Task: estimate the r2SCAN result for the (001) surface of BaMg2Si2 in I4/mmm.
Answer: surface energy per unit area 0.83 J/m^2

Task: estimate the r2SCAN result for the (0001) facet of TiCuSn intermetallic in P6₃mc.
Answer: surface energy per unit area 1.37 J/m^2

Task: estimate the r2SCAN result for the (10-10) facet of Ra₂Pt₂H (radium platinum hydride) in P-6m2.
Answer: surface energy per unit area 0.51 J/m^2

Q: What does r2SCAN+rVV10 give for the (100) facet of TlPb₂Cl₇ (thallium lead chloride) in C2/m?
A: The surface energy per unit area is 0.15 J/m^2.

Task: estimate the r2SCAN result for beryllium silicate (110) in I-42d (alternative termination).
Answer: surface energy per unit area 3.27 J/m^2

Task: estimate the r2SCAN result for the (101) surface of Dy2GeMoO8 in I-4m2.
Answer: surface energy per unit area 1.02 J/m^2

Task: estimate the r2SCAN result for NaCl-type vanadium monohydride (311).
Answer: surface energy per unit area 1.84 J/m^2

Q: What does r2SCAN+rVV10 give for Ba₃PN (10-1) in P2₁/c?
A: The surface energy per unit area is 0.58 J/m^2.

Q: What does r2SCAN+rVV10 give for SrCCl (001) in C2/m?
A: The surface energy per unit area is 0.23 J/m^2.

Q: What does r2SCAN give for the (114) facet of Mg₁₀Pd₉Au₂ intermetallic in I4mm?
A: The surface energy per unit area is 1.21 J/m^2.

Task: estimate the optB86b-vdW result for bismuth iodide (023) in Cmcm.
Answer: surface energy per unit area 0.16 J/m^2

Q: What does PBE give for the (001) surface of Ba2Pt2Zn in Immm?
A: The surface energy per unit area is 0.39 J/m^2.

Q: What does r2SCAN give for L21 Ni₂TiGa (111) (ISPIN = 1)?
A: The surface energy per unit area is 2.17 J/m^2.

Q: What does r2SCAN give for the (02-21) facet of Au₃P₂ (gold phosphide) in R-3m?
A: The surface energy per unit area is 0.88 J/m^2.

Q: What does r2SCAN give for the (21-31) facet of La₃Mg₃Ni₂Au intermetallic in P-6 (ISPIN = 1)?
A: The surface energy per unit area is 1.00 J/m^2.

Task: estimate the r2SCAN result for the (001) facet of MgMoO₃ (magnesium molybdenum oxide) in P-1.
Answer: surface energy per unit area 1.13 J/m^2